With r2SCAN, we obtain for SrPbTi2O6 (Imm2) (+1.5% uniaxial strain along [001]) (remark: doubtful) a harmonic average of the effective mass of holes over crystal directions of 1.154 m₀.

With revPBE, we obtain for Cd3 Hg1 S3 Se1 (P3m1, trigonal) (remark: doubtful: the gap is so narrow that the bands may be inverted) an electron effective mass m* of 0.05 m₀.

Calculations on α-Ge3N4 with r2SCAN yield an enthalpy of formation of -0.16 eV atom⁻¹. In experiments on Ge3N4 (phase not stated), the formation enthalpy is -68.2 kJ/mol (298 K).

With PBE, we obtain for Ag1 Na1 Se1 (Pnma, orthorhombic) a computed bandgap of 0.00 eV.